| compound | space group | system | method | remark | computed E_g^dir [eV] |
|---|---|---|---|---|---|
| barium calcium magnesium telluride BaCaMgTe₃ | Cmcm | (100) in-plane biaxial strain of +3%, no out-of-plane cell relaxation | HSEsol | - | 2.413 |
| B2CO | I-42d | - | GW (G0W0 from HSE06) | - | 5.658 |
| ReSTe | F-43m | - | HISS | - | 1.299 |
| Ga₂BiSbO₈ | Cmmm | - | PBEsol+D3(BJ) | doubtful: the gap is so narrow that the bands may be crossed or inverted | 0.048 |